First-principles data

Within r2SCAN meta-GGA, monoclinic Hf3 O8 Sr2 (No. 12) is found to have a shear modulus of 51 GPa and a Young's modulus of 134 GPa.

Within r2SCAN+rVV10, tetragonal N1 Sn1 Th1 (No. 129) is found to have a volume of 22.9 Å³ per atom.

Within r2SCAN meta-GGA, monoclinic Hf1 N8 Sc5 Ti2 (No. 10) is found to have a bulk modulus of 239 GPa.

Within the Boltzmann equation for a metal (on r2SCAN's electron-phonon coupling, with PBEsol's spin-orbit correction), rhombohedral Li2 Lu2 N7 Y4 (No. 166) (spin-orbit: if heavy) is found to have a phonon-limited resistivity at 300 K of 63.77 μΩ cm, a phonon-limited resistivity at 300 K along the best direction in r2SCAN, with any correction for spin-orbit coupling of 46.51 μΩ cm, a ratio of the highest to the lowest resistivity by direction in r2SCAN, with any correction for spin-orbit coupling of 5.32, a mean free path of electrons at 300 K in r2SCAN, with any correction for spin-orbit coupling of 7.1 nm, a Drude lifetime of the electrons at 300 K in r2SCAN, with any correction for spin-orbit coupling of 25.7 fs and a resistivity at 300 K of a square wire 8 nm wide in r2SCAN, with any correction for spin-orbit coupling of 76.1 μΩ cm.

triclinic Mg4 N4 Ti1 (No. 2) was studied in r2SCANh, where its formation energy equals -1.19 eV per atom.

Within r2SCAN meta-GGA, a (100) slab of orthorhombic La3 Ni3 Si7 (No. 38) (treated as non-magnetic) is found to have a surface energy of 1.36 J/m².

tetragonal Ni13 O16 V1 (No. 123) was studied in r2SCAN+U, where its shear modulus equals 88 GPa and its Young's modulus equals 227 GPa.

A (130) slab of monoclinic Ag2 O3 Pt1 (No. 12) was studied in r2SCAN meta-GGA (remark: may be polar), where its surface energy equals 0.83 J/m².